## Co7Ag (P-6m2)
EAM (force field) results
lowest optical phonon at the zone centre (negative if imaginary): 97.91 cm⁻¹